Al₂Y (space group Fd3̄m), Y-rich by 0.2 at.% | RPBE + dilute-defect thermodynamics (remark: the same calculation in r2SCAN missed its lab check on diffusion in compounds) | E_a,eff(V_Al, 300 °C), formation plus migration: 1.74 eV | E_a,eff(V_Y, 300 °C), formation plus migration: 3.33 eV | effective activation energy for diffusion via the Al antisite-vacancy pair at 300 °C (formation + migration): 7.54 eV | effective activation energy for diffusion via the Y antisite-vacancy pair at 300 °C (formation + migration): 1.78 eV | effective E_a of diffusion by the divacancy mechanism at 300 °C, sum of formation and migration energies: 4.24 eV | effective activation energy for diffusion via the Al interstitial at 300 °C (formation + migration): 4.37 eV
gas-phase reaction HfCl3(acac) → HfCl2(acac) + Cl, acac: acetylacetonato | r2SCAN-D4//PBE0-D3(BJ) (remark: not checked against measurements) | BDE at 298 K: 411.4 kJ/mol
splitting of a free GaH(PH₃) molecule into neutral Ga(PH₃) and H fragments | r2SCAN-D4//ωB97X-D3(BJ) (remark: not checked against measurements) | ΔE_diss(0 K): 2.68 eV
intermediate in the aqueous cleavage of the Si-Si bond of SiH(SiH3)2-SiH3 (a cluster model of silicon) by H2F3⁻, 3 further explicit waters, etchant at 1 mol/L, associative path; at this point: adduct | ωB97M-V/SMD//B3LYP-D4 | Wiberg bond index of the Si–Si bond to the leaving group: 0.82 | IAO net charge q(Si) of the central atom: 0.32 e | charge of the departing Si atom in the intrinsic atomic orbital basis: 0.19 e | Wiberg bond index of the newly formed Si–F bond: 0.24
reaction Rh(acac)3(g) + 6 chd(g) → Rh(s) + 11/2 C6H6(g) + 6 CH3C(CH2)OH(g), acac: acetylacetonate, chd: 1,3-cyclohexadiene | optB88-vdW//rev-vdW-DF2 (remark: this method missed its lab check, putting depositions too far uphill) | ZPE-uncorrected reaction energy (electronic energies only): -0.75 eV | free energy of reaction, ΔG_r, at 200 °C and a partial pressure of 1 bar for each gas: -4.49 eV | free energy of reaction, ΔG_r, at 300 °C and a partial pressure of 1 bar for each gas: -5.21 eV | free energy of reaction, ΔG_r, at 400 °C and a partial pressure of 1 bar for each gas: -5.94 eV
TS3 (aqueous Si–Ge cleavage by HF₂⁻, Si(GeH₃)F₂-GeH₃ cluster model of SiGe), 3 further explicit waters, etchant at 1 mol/L, associative path; at this point: Si-Ge breaks | ωB97M-V/SMD//B3LYP-D4 | Wiberg bond index (WBI) for the Si-Ge bond to the departing group: 0.18 | IAO net charge q(Si) of the central atom: 1.66 e | charge of the departing Ge atom in the intrinsic atomic orbital basis: -0.29 e
(111)-oriented CoSi₂ with a bare surface ending in the atomic planes Si, Co, Si, surface Si atom (bonded to 3 Co and 3 Si, and to Cl of the adsorbate; 0.1 Å below the adsorbate-free surface's top heavy atom) beside reacted SiMe2Cl2 (split into C2H6ClSi (on Co) and Cl (on Co and Si)), adsorbate coverage of 0.91 per nm² | PBEsol ΔSCF on r2SCAN+rVV10 geometries (remark: its lab check passed, but had no case like this; other products may be lower) | BE(Si 2p3/2) relative to the Fermi edge with single-line experimental calibration: 99.68 eV | Si 2p3/2 binding energy shift relative to the substrate peak: 0.10 eV
amorphous HfO₂ with 6.7×10¹⁴ OH/cm², reaction O-[C5H13O2Si]* + Hf(MeCp)2Me(OMe) → O-Hf(MeCp)2(OMe)* + [C5H13O2Si]Me* (Hf(MeCp)2Me(OMe) = methoxo(methyl)bis(methylcyclopentadienyl)hafnium) at a full inhibitor layer of trimethoxy(propyl)silane (bound by Si(nPr)(OMe)3 + H* → SiC5H13O2* + CH4O; 2.5 per nm²), less one molecule per cell,, slab cell with a surface area of 1.19 nm² | r2SCAN+rVV10 (remark: not checked against measurements; a spectator ligand has slipped on or left its metal; an unconfirmed saddle; one patch of a glass that a learned potential made) | ΔE_TS (vs. separated reactants): 1.00 eV | energy barrier with respect to the adsorbed state: 2.11 eV
Si dangling bond (backed by two Si and one O) with added SH near the interface of HfO2 on Si(001), depth 0.5 Å in the Si, upper (001) face against HfO₂, interface 1 | r2SCAN meta-GGA (remark: one site in one model; shallow levels aren't counted; a lower structure may be missing; the passivant also bonds to other atoms) | charge state stable for all Fermi levels in the Si band gap: 0.00 e
MoF₆(ads) on Si₀.₅Ge₀.₅(100)-(2×1)-H, with two H per dimer, one on each atom, molecularly adsorbed at 0.82 per nm² | r2SCAN+rVV10 (remark: the gap nearly closes, so it's sensitive to the cell and method; one random arrangement of the alloy; at best metastable, as a reacted form is lower in r2SCAN+rVV10) | minimum non-bonding separation of adsorbate F from surface Ge: 3.10 Å | largest change in d(Mo–F) from the free to the adsorbed molecule: 0.060 Å
Cu2O(100) with 5.6 bridging OH per nm² (a model of copper's native oxide) versus amorphous SiO2 with 4.1 OH per nm², initial uptake of bis(cyclopentadienyl)cobalt with no inhibitor, precursor at 10 Pa | transition-state theory on r2SCAN+rVV10 (no better than guessing on published processes) (remark: this method missed its lab check on sticking probabilities; first steps on ideal surfaces, not a film's selectivity; one patch of a glass that a learned potential made; the slab has a lower form; this approach missed its lab check on selectivity) | decimal log of the ratio of uptake rates on oxidized Cu and on SiO₂ at 150 °C: -4.1 | decimal log of the ratio of uptake rates on oxidized Cu and on SiO₂ at 250 °C: -3.7 | decimal log of the ratio of uptake rates on oxidized Cu and on SiO₂ at 350 °C: -3.2
gas-phase DEA channel AsH₂(SH) + e⁻ → AsH₂⁻ + SH | B2GP-PLYP-D3(BJ)//ωB97X-D3(BJ) (remark: not checked against measurements) | thermodynamic threshold (T = 0 K): 1.37 eV
B interstitial in a-Ta₅₀Si₂₀N₃₀, relaxed from the largest voids, site-averaged | r2SCAN meta-GGA (remark: a learned potential made the glass) | atoms-in-molecules (AIM) charge on B in its relaxed site: -0.26 e | volume of the Bader basin of B at its resting site: 9.2 Å^3 | B magmom, relaxed site: 0.0 μ_B | shortest interatomic distance from B after relaxation: 1.70 Å
underdense amorphous InGaZnO₄ of density 5.53 g/cm³, Zn atom (neighbours O at 1.93, 1.99, 2.02 and 2.14 Å; nearest metal Zn at 2.71 Å; 3.87 Å from the defect) at an O vacancy holding one H (charge 0; as H on metal; the missing O was bonded to 2 In and 1 Ga; nearest metals Ga at 1.7 Å, In at 2.6 Å, Ga at 2.9 Å, Zn at 3.2 Å and Ga at 3.5 Å) | r2SCAN meta-GGA (remark: a learned potential made the glass; it may ionize in a larger cell; this form is never the stable one in HSE06) | s-projected atomic spin population (PAW sphere): 0.005 electrons | p component of the local spin magnetization in the PAW sphere: 0.001 electrons | local d spin magnetization in the PAW sphere: 0.003 electrons
wurtzite GaN with Y on 33.3% of the cation sites, (0001) film at -1% biaxial strain, one quasi-random Ga32Y16N48 cell, lowest unconstrained path found for polarization reversal in 48 formula units | HSE06 on r2SCAN+rVV10 geometries (remark: not checked against measurements) | barrier height for polarization switching: 47.9 meV per formula unit
solid Al(thf)Br3, molecular crystal, space group P21, an ordered model of a disordered crystal | rev-vdW-DF2 (remark: this method missed its lab check on differences between like compounds; melting and decomposition are ignored; this method overstates metal-organics' vapor pressures, on average over tenfold; this functional's sublimation energies depend on the pseudopotentials) | log10 vapour pressure (Pa) at 25 °C: -2.8 | log10 vapour pressure (Pa) at 75 °C: -0.2 | log10 vapour pressure (Pa) at 125 °C: 1.7 | log10 vapour pressure (Pa) at 175 °C: 3.2 | sublimation temperature at 1 Torr vapor pressure: 410 K
gas-phase dissociative electron attachment e⁻ + (CH2SiCl2)2 → C2H4Cl3Si2⁻ (SMILES Cl[Si]1C[Si](Cl)(Cl)C1) + Cl, parent molecule: 1,1,3,3-tetrachloro-1,3-disilacyclobutane | ωB97M-V//ωB97X-D3(BJ) (remark: not checked against measurements) | thermodynamic threshold (T = 0 K): 2.35 eV
perovskite BaTiO3, (111) film at +2% biaxial strain, space group Cm, pseudocubic axes a ≤ b ≤ c, single domain at 0 K and fixed strain | DFT-LDA (remark: the same calculation in r2SCAN+rVV10 missed its lab check; the cell is polar, so this may be a frozen ferroelectric's response) | out-of-plane dielectric constant between fields of ±1 MV/cm: 48.4 | electric-field-induced polarisation at 1 MV/cm along the stiffer of the two film-normal directions: 4.19 μC cm⁻² | energy stored per unit volume at a through-thickness field of 1 MV/cm of the stiffer polarity: 2.11 J/cm³
a-In-Zn-O (In:Zn = 1:2) containing an H_i defect, charge -1 (hydroxyl), O–Zn bond lengths 1.97, 2.02 and 2.14 Å, H to next O 2.38 Å | r2SCAN meta-GGA (remark: a learned potential made the glass; this method's wavenumbers just missed their lab check) | ω(O-H), harmonic stretch: 3670 cm-1 | O–H distance: 0.969 Å | QTAIM charge of H: 0.58 e
hydroxylated wurtzite ZnO(0001) surface with a bridging OH density of 5.6 nm⁻², reaction O-H* + MoO2Cl2 → O-MoO2Cl* + HCl (first ligand exchange), lateral cell area of 1.08 nm² | transition-state theory on HSE06-D3(BJ)//r2SCAN+rVV10 (remark: r2SCAN+rVV10 missed its lab check on barriers; a higher saddle may lie on the way; a more strongly bound state lies off this path; other bonds change too; the polar slab has an unscreened field; the products lie above the transition state) | log10 of the rate constant in s⁻¹ from the adsorbed state at 100 °C: -5.9 | log10 of the rate constant in s⁻¹ from the adsorbed state at 200 °C: -1.8 | log10 of the rate constant in s⁻¹ from the adsorbed state at 300 °C: 0.9 | log10 of the rate constant in s⁻¹ from the adsorbed state at 400 °C: 2.8
gaseous MoCl2(OH)⁻, quintet, anion of: dichloro(hydroxo)molybdenum | PBE0-D3(BJ)//ωB97X-D3(BJ) | relative electronic energy of the triplet (quintet = 0): 0.61 eV
the gas-phase dissociative electron attachment e⁻ + GeMe2Br → GeMe2⁻ + Br | ωB97M-V//ωB97X-D3(BJ) (remark: not checked against measurements) | thermodynamic threshold (T = 0 K): 1.98 eV
O vacancy in amorphous In–Ga–Zn–O with a cation ratio In:Ga:Zn of 3:1:2 | HSE06 (relaxed in HSE06) (remark: a learned potential made the glass; probably too shallow; leaves out levels buried in the valence band; some of its traps are shallow in r2SCAN, and may ionise in a larger cell) | site-to-site standard deviation of the filled Kohn-Sham defect level, q = 0: 0.31 eV
AlN, Si atom occupying an Al lattice site (SiAl), overall spin moment 1 μB when the defect charge is 0, 0 μB when it is -1 | DD-r2SCAN + one-dimensional multiphonon theory with HSE06 coupling (remark: one charge is never the lowest (negative U); a lower electronic state was found; such values missed their lab check badly, and real capture can be far faster) | σ_n(T = 300 K) for direct multiphonon capture of an electron at a defect of charge 0: 1.7e-16 cm²
pristine p(2×2)-reconstructed Si(100) with buckled dimers, Br atom (bonded to Si of the surface) of reacted SiBr4 (split into Br3Si (on Si) and Br (on Si)), adsorbate coverage of 0.85 per nm² | PBEsol ΔSCF on r2SCAN+rVV10 geometries (remark: not checked against measurements; other products may be lower) | Br 3d5/2 CLS vs. Si-bonded Br in gas-phase SiBr₄: -2.40 eV
gaseous Ti(MeCp)I3 | PBE0-D3(BJ) | r_min(Ti–C), centre to ligand: 2.324 Å | longest Ti-C bond length, centre to ligand: 2.352 Å | coordination bond length Ti-I, central atom to ligand: 2.589 Å | IAO net atomic charge on the central titanium atom: 0.97 e | Q_Bader of the central Ti: 1.74 e
clean (111) surface of copper, intact adsorbed EtI, adsorbate coverage of 1.14 per nm² | r2SCAN on r2SCAN+rVV10 geometries | work function after adsorption: 3.70 eV
neutral Cl atom interacting with a neutral Hf atom in vacuum, head-on approach along the lowest potential curve found, at the stated c.m. energy | scalar-relativistic PBE0 (remark: not checked against measurements; lacks spin-orbit coupling, which matters here) | distance of closest approach at 1 eV: 1.721 Å | distance of closest approach at 3 eV: 1.665 Å | distance of closest approach at 10 eV: 1.532 Å | distance of closest approach at 30 eV: 1.331 Å | distance of closest approach at 100 eV: 1.059 Å
TiN (100), bare, reaction SiMe2(NMe2)2 → C6H17N2Si* + H* (by C-H scission, with the H going to the surface's N; SiMe2(NMe2)2 = bis(dimethylamino)dimethylsilane), 1.16 nm² surface unit cell, gas-phase pressure of 10 Pa | transition-state theory on r2SCAN+rVV10 (remark: this method missed its lab check on sticking probabilities; with estimated vibrations) | log10 of the attempt frequency for reaction from the adsorbed state in s⁻¹ at 250 °C: 11.1 | log10(k/s⁻¹) from the adsorbed state at 250 °C: -0.6
aqueous-phase scission of the germanium–oxygen bond in GeF₃-OGe(OH)₃ (a molecular model for GeO₂) by H₂O₂ (whose oxygen–oxygen bond stays intact), extra explicit waters: 3, etchant: 1 M, mechanism: associative, path: alternative to the lowest found | PBE0-D3(BJ)/SMD//B3LYP-D4 (remark: this method missed its lab check; rough, as a constrained structure stands in for a saddle) | Gibbs energy of activation at 25 °C taken as the largest increase from the reactants or any preceding minimum: 40.3 kJ/mol
the gas-phase ion-pair formation e⁻ + HfCl3(NEt2) → HfCl2(NEt2)⁺ (rearranged) + Cl⁻ + e⁻ | ωB97M-V//ωB97X-D3(BJ) (remark: not checked against measurements) | thermodynamic threshold (T = 0 K): 8.06 eV
amorphous In-Zn mixed oxide with a molar In-to-Zn ratio of 2:1, Zn atom (bonded to 3 O; to 4 O without the defect; 2.39 Å from the defect) at an O vacancy holding one H (charge -1; as H on metal; the missing O was bonded to 3 In; nearest metals In at 1.5 Å, In at 2.1 Å, In at 2.4 Å, Zn at 2.4 Å and In at 3.6 Å) | r2SCAN meta-GGA (remark: such values missed their lab check; a learned potential made the glass; it may ionize in a larger cell; metals trap two of the electrons, and in HSE06 such forms are almost never as stable as charge +1; includes a lasting rearrangement of the glass) | zinc-67 quadrupolar coupling C_Q: 46.1 MHz | electric field gradient asymmetry parameter: 0.45